DFT results

With r²SCAN-D4/SMD//B3LYP-D4 with 12 explicit outer waters, we obtain for the exchange reaction H4SiO4 + [SiO(OH)3]⁻ ⇌ H2O + [Si(H2SiO4)(OH)3]⁻ in aq. solution (ligand, in any protonation state: silicate) (remark: not checked against measurements, and ωB97M-V/SMD's mean absolute error on binding constants is 1.8 log units) a log K at 25 °C of 1.8.
Calculations on Br-covered Al(110) at a coverage of 2.2 Br atoms/nm², starting from the clean surface (cell area 0.90 nm²) with r²SCAN+rVV10 (remark: from a provisional projection) yield an initial mean ICOHP of intact Al–Al backbonds, surface Al later bonded to 1 added Br of -2.21 eV and a back-bond strength as mean ICOHP after modification, intact Al–Al bonds of surface Al bonded to 1 added Br of -1.93 eV.
Calculations on the O-site N dopant in a-InGaZnO4 (3 K/ps quench) with DD-PBE0 (remark: a learned potential made the glass; not checked against measurements, and a related check on crystals missed; a single hole may be bound too weakly) yield a standard deviation over sites of the Fermi level at which charge states +1 and 0 have equal formation energy of 0.30 eV, a standard deviation over sites of the Fermi level at which charge states 0 and -1 have equal formation energy of 0.34 eV, a site-to-site standard deviation of the charge transition level ε(+1/0) relative to the VBM of 0.27 eV and a site-to-site standard deviation of the charge transition level ε(0/-1) relative to the VBM of 0.36 eV.
With r²SCAN+rVV10, we obtain for t-Hf0.5Zr0.5O2:Ga (P42/nmc) with 18.8% Ga on the cation sublattice and 4.69% charge-compensating V_O on the O sublattice (cell and ions relaxed to zero stress, single Hf13Zr13Ga6O61 SQS cell) (remark: this method missed its lab check; the tetragonal cell is distorted, and is tetragonal only on average) a ΔE vs. Pca2_1 of -57.2 meV per formula unit.
Calculations on monoclinic P21/c Hf0.5Zr0.5O2 with 12.5% cation-site Dy doping and 3.12% of O sites vacant for charge compensation (cell and ions relaxed to zero stress, single Hf14Zr14Dy4O62 SQS cell) with r²SCAN+rVV10 yield a direction-averaged clamped-strain static permittivity of 18.2, a smallest principal component of the clamped static dielectric tensor of 15.6, a middle eigenvalue of the static dielectric tensor at fixed strain of 18.7 and a largest principal static εr at constant strain of 20.3.
With PBE0-D3(BJ)//ωB97X-D3(BJ), we obtain for the gas-phase dissociative ionization e⁻ + Mo(vinyl)F5 → MoF5⁺ + C2H3 + 2 e⁻ (remark: not checked against measurements) a thermochemical threshold at 0 K of 11.42 eV.
With HSE06 on r²SCAN geometries, we obtain for an O atom (bonded to 1 In and 3 Zn; 2.99 Å from the defect) at an O vacancy (charge 0; the missing O was bonded to 4 Zn; nearest metals Zn at 1.5 Å, Zn at 1.8 Å, Zn at 1.9 Å, Zn at 3.2 Å and Zn at 3.3 Å) in amorphous 1:1:4 indium-gallium-zinc oxide (remark: such values missed their lab check; a learned potential made the glass) a ¹⁷O quadrupolar coupling constant C_Q of 4.16 MHz.
With r²SCAN+rVV10, we obtain for cluster of 6 Sn atoms on Si(111) terminated by a single H on each top Si atom (most stable isomer lying flat on the surface) (remark: the flat form isn't level) a shortest Sn-Sn bond length in the cluster of 2.73 angstrom, a shortest distance to a surface H atom of 2.62 angstrom, a net atomic charge summed over the cluster, Bader method of 0.14 e, a total Hirshfeld spin moment of the cluster of 0.0 μB and a metal–support adhesion energy of the whole cluster, with the free cluster held in its adsorbed shape (positive if bound) of 0.71 eV.
With PBEsol on r²SCAN+rVV10 geometries, we obtain for a (11-20) slab in vacuum with 10 cation layers cleaved from bulk wurtzite AlN (space group P6_3mc) (4 H2O adsorbed on each surface per 27 Å² cell) (remark: not checked against measurements; some molecules are loosely bound and turn easily; sensitive to the arrangement of H) an absolute difference in E_vac between the top and bottom surfaces of 0.00 eV.
With ωB97M(2)//PBE0-D3(BJ), we obtain for the gas-phase reaction SiH3Cl + HF → SiH2FCl + H2 a heat of reaction at 298 K (ΔH, negative if exothermic) of -124.7 kJ/mol.
With r²SCAN+rVV10, we obtain for a lone Mo adatom on the Pd-alloyed Cu(100) surface, with Pd in 25% of top-layer sites (remark: the added element's arrangement is assumed) a minimum adatom–Cu distance in the ground-state adsorption geometry of 2.59 angstrom, a height h at the preferred adsorption site, above the top atom of the clean surface of 1.81 angstrom, a net Bader charge at the lowest-energy adsorption site of 0.45 e and an absolute Hirshfeld spin moment of the adatom at its most stable site of 3.97 μB.
With r²SCAN, we obtain for hafnium on a ruthenium site at an I2-type (0001) stacking fault in Ru (P63/mmc, No. 194) (remark: this method missed its lab check) a change in fault energy per 1% of sites, estimated for a dilute random solid solution of -28.3 mJ/m².
Calculations on hydrogen displaced off-center from the silicon lattice site in MoSi2 (I4/mmm, No. 139) with r²SCAN (remark: not checked against measurements; may not be converged with the cell's size) yield a formation energy relative to the most stable H site in the extreme Mo-rich limit, where a native defect has zero formation energy of 0.00 eV, a formation energy relative to the most stable H site in the extreme Si-rich limit, where a native defect has zero formation energy of 2.68 eV and a relative formation energy of H (most stable site = 0) at chemical potentials midway between the two limits of 0.55 eV.
Calculations on a surface Ti atom (bonded to 8 Si, and to S of the adsorbate; level with the adsorbate-free surface's top heavy atom) beside intact adsorbed MeSH on bare TiSi2 (001) substrate (C54 phase) (surface concentration Γ = 0.64 nm⁻²) with RPBE ΔSCF on r²SCAN+rVV10 geometries (remark: its lab check passed, but had no case like this; the thin slab distorts; the surface is metastable, as it has a lower form) yield a Ti 2p3/2 core-level shift with respect to the substrate line of 0.47 eV.
With PBEsol on r²SCAN geometries, we obtain for vacancy-assisted Na migration in Ir (Fm-3m, No. 225) (Ir-site substitutional–vacancy pair, vacancy also on the Ir site) (remark: not checked against measurements) a 3D migration barrier of 2.62 eV, an energy of the highest solute–vacancy exchange transition state above the lowest-energy solute–vacancy pair of 0.62 eV and an Eb(solute–vacancy), with Eb > 0 for attraction of 0.00 eV.
Calculations on the reaction MoCp2H2 → MoH(C5H5)2* + H* (MoCp2H2 = bis(cyclopentadienyl)dihydridomolybdenum) at a full inhibitor layer of acetic acid (bound by AcOH → C2H3O2* + ½ H2; 7.4 per nm²) on clean W(110) (surface cell area 1.48 nm², p = 10 Pa) with transition-state theory on r²SCAN+rVV10 (remark: not checked against measurements; from a constrained structure, not a true saddle; the final products' energy is unknown; the inhibitors move aside, over an unknown barrier; with estimated vibrations) yield a log10 of the net rate per site in s⁻¹ at 150 °C, for this reaction in the absence of competing ones of -58.3, a log10 of the net rate per site in s⁻¹ at 250 °C, for this reaction in the absence of competing ones of -47.3 and a log10 of the net rate per site in s⁻¹ at 350 °C, for this reaction in the absence of competing ones of -39.8.
Calculations on a hydroxyl's O at interstitial H (charge -1; with two electrons trapped on metals) in amorphous 5:1:6 indium-gallium-zinc oxide with LAK ΔSCF on r²SCAN geometries (remark: a learned potential made the glass; without the cell's charged background, about 0.2 eV higher per unit of positive charge; most sites may ionize in a larger cell; some sites aren't minima in HSE06; most sites include a lasting rearrangement of the glass; most sites are probably less stable than at charge +1) yield a ΔEB(O 1s) relative to the O average in the defect-free film (mean of 16 sites) of 1.23 eV, an O 1s core-level binding energy shift relative to the O average in the defect-free film (minimum over 16 sites) of 0.43 eV, an O 1s core-level binding energy shift relative to the O average in the defect-free film (maximum over 16 sites) of 2.54 eV, an O 1s core-level binding energy shift relative to the O average in the defect-free film, averaged over the 4 sites bonded to 2 In and 1 Zn of 1.42 eV, an O 1s core-level binding energy shift relative to the O average in the defect-free film, averaged over the 5 sites bonded to 1 In and 1 Zn of 0.67 eV and an O 1s core-level binding energy shift relative to the O average in the defect-free film, averaged over the 4 sites bonded to 1 In and 2 Zn of 1.82 eV.
Calculations on *CH3N(CH)CH3 → *CH3N(C)CH3 + *H on the Al/Rh-terminated RhAl(110) facet with RPBE//rev-vdW-DF2 yield a transition-state energy relative to the adsorbed reactant of 0.60 eV.
With r²SCAN+rVV10//rev-vdW-DF2, we obtain for the reaction Co(Cp)* → Co(cyclo[CCHCHCHCH])* + H* on Co/Si-terminated CoSi(100) precovered with 13.7 Si per nm² (A = 1.17 nm²) (remark: the same calculation in rev-vdW-DF2 missed its lab check on clean surfaces' barriers; the surface itself rearranges; the layer rearranges into a higher form than its reference, and a lower one may exist; the slab's lower magnetic state isn't used) a transition-state energy relative to the adsorbed reactant of 1.82 eV.
Calculations on a C atom (bonded to O and 2 C, and to O of the surface) of intact adsorbed acetylacetone (enol) on pristine monoclinic ZrO2(-111) (surface concentration Γ = 0.75 nm⁻²) with HSE06 ΔSCF on r²SCAN+rVV10 geometries (remark: its lab check passed, but had no case like this; at best metastable, as a reacted form is lower) yield a C 1s binding energy (referenced to the vacuum level of the adsorbate-free surface, calibrated to one measured line) of 293.10 eV.
Calculations on MoCl5 adsorbed on a full inhibitor layer of aniline (bound by aniline → C6H6N* + H*; 1.4 per nm²), less one molecule per cell, on dried amorphous SiO2, with strained, exposed Si and 1.4 free OH per nm² (1.45 nm² cell) with r²SCAN+rVV10 (remark: not checked against measurements; one patch of a glass that a learned potential made; the slab has a lower form) yield a molecular adsorption energy (negative if bound) of -1.02 eV.
With r²SCAN, we obtain for Rh (Fm-3m, No. 225) (remark: not checked against measurements) a bulk Sharvin conductance per unit area in the [011] direction at 300 K of 2.31 ×10¹⁵ S/m².
Calculations on Mo_{In}–O_{i} in bixbyite In2O3 (charge +3, C1 symmetry, local vibrational mode: the only one found about its light atoms, mainly a stretch of O-O) with r²SCAN (remark: its lab check passed, but had no case like this; the defect has a further local mode, which wasn't calculated) yield an isotopic shift in harmonic frequency when the defect's ¹⁶O is replaced by ¹⁸O of -24.9 cm⁻¹ and a Δω_harm (¹⁶O → ¹⁸O, one O at 1.45 Å from the defect O) of -26.1 cm⁻¹.
Calculations on the dissociative (e, 2e) ionisation of an isolated Rh(allyl) molecule into a singly charged rhodium cation and neutral allyl with CCSD(T)//ωB97X-D3(BJ) (remark: not checked against measurements; a large triples correction; an atom's spin-orbit lowering may be too small) yield a thermochemical threshold at 0 K of 10.71 eV.
With r²SCAN, we obtain for an O atom (bonded to 1 In and 3 Zn; 3.25 Å from the defect) at interstitial H (charge -1; as a hydroxyl; nearest metals Zn at 2.4 Å, Ga at 2.5 Å, Zn at 3.0 Å, In at 3.2 Å and Ga at 3.3 Å) in amorphous 4:2:3 indium-gallium-zinc oxide (remark: not checked against measurements; a learned potential made the glass; it may ionize in a larger cell; metals trap two of the electrons, and in HSE06 such forms are almost never as stable as charge +1; includes a lasting rearrangement of the glass; without the cell's charged background, about 0.2 eV higher per unit of positive charge; with the core hole its sign may differ) an initial-state O 1s core-level binding energy shift relative to the O average in the defect-free film of -0.36 eV and an initial-state ΔBE(O 1s) vs. the same atom without the defect of -0.50 eV.
Calculations on gaseous Mo(CO)(CNMe) (name: carbonyl(methyl isocyanide)molybdenum) with ωB97M-V//ωB97X-D3(BJ) (remark: a ground state's spin is unsure) yield a vertical ionization potential of 6.35 eV.
With r²SCAN+rVV10 on rescaled r²SCAN geometries, we obtain for the C_{i} defect in Mo (Im-3m, No. 229) (minimum-energy position, 6 Mo around C, diamond as the C source) (remark: the same calculation in r2SCAN missed its lab check on heats of solution) a solution energy E_sol excluding zero-point energy of 1.46 eV.
Calculations on an isolated slab with 8 metal-atom layers built from bulk P21/c Hf0.5Zr0.5O2 in the (-101) orientation (Hf and Zr on alternating planes, each surface covered with 2 H2O per 35 Å² cell) with r²SCAN+rVV10 (remark: not checked against measurements; sensitive to the arrangement of H; the k-mesh can miss a band edge) yield an IP (average of both sides) of 6.63 eV, an Eea averaged over the two sides of 2.25 eV and a calculated band gap (counting any surface states) of 4.37 eV.
Calculations on niobium- and nitrogen-doped tetragonal HfO2 (space group P42/nmc) with Nb on 3.12% of the cation sites and N on 1.56% of the anion sites (cell and ions relaxed to zero stress, single Hf31NbO63N SQS cell) with r²SCAN+rVV10 yield an effective CN of Nb of 4.4, an average bond length of Nb of 1.951 angstrom, an effective CN of Hf of 6.6, an average bond length of Hf of 2.139 angstrom, an effective CN of O of 3.3 and an average bond length of O of 2.135 angstrom.
With r²SCAN, we obtain for an O atom (bonded to 2 In and 2 Zn; 3.05 Å from the defect) at interstitial H (charge -1; as a hydroxyl; nearest metals Ga at 2.5 Å, In at 2.8 Å, Zn at 2.8 Å, Zn at 3.2 Å and Ga at 3.3 Å) in amorphous In-Ga-Zn oxide (In:Ga:Zn = 3:1:2) (remark: not checked against measurements; a learned potential made the glass; it may ionize in a larger cell; metals trap two of the electrons, and in HSE06 such forms are almost never as stable as charge +1; without the cell's charged background, about 0.2 eV higher per unit of positive charge; with the core hole its sign may differ) an initial-state O 1s core-level binding energy shift relative to the O average in the defect-free film of -0.12 eV and an initial-state ΔBE(O 1s) vs. the same atom without the defect of 0.00 eV.
Calculations on Li2AuSn (F-43m, No. 216) (geometry optimized at the r²SCAN level) with LAK yield an average carrier speed at the Fermi level of 11.7 ×10⁵ m/s.
Calculations on Ni3Si (Pm-3m, No. 221) with PBEsol + Boltzmann transport with electron-phonon scattering (remark: the same calculation in r2SCAN missed its lab check on Hall coefficients for a constant mean free path) yield a weak-field ordinary Hall coefficient at 295 K of -10.7 ×10⁻¹⁰ m³/C and a phonon-limited Hall mobility μH at 295 K of 31 cm² V⁻¹ s⁻¹.